DFT results

At the rev-vdW-DF2 level, CHCHCCHCH* → CHCHCCH* + CH* on Mo(110) shows a C-C distance in the transition state (breaking bond) of 1.90 Å, a magnitude of the transition state's imaginary frequency (rigid slab) of 374 cm-1, a net Bader charge on the adsorbate in the transition state of -2.51 e and a zero-point correction to the forward barrier of -0.08 eV. At the rev-vdW-DF2 level, CH3C(CH2)CHC(CH2)(CH3)O* → CH3C(CH)CH2* + CH3C(CH2)O* on Ru(10-15) shows a C-C distance in the transition state (breaking bond) of 1.96 Å, a magnitude of the transition state's imaginary frequency (rigid slab) of 378 cm-1, a net Bader charge on the adsorbate in the transition state of -0.98 e and a zero-point correction to the forward barrier of -0.05 eV. According to rev-vdW-DF2, CCHCO* → CHC* + CO* on Ir(111) has a C-C distance in the transition state (breaking bond) of 2.06 Å, a magnitude of the transition state's imaginary frequency (rigid slab) of 592 cm-1, a net Bader charge on the adsorbate in the transition state of -0.52 e and a zero-point correction to the forward barrier of -0.09 eV.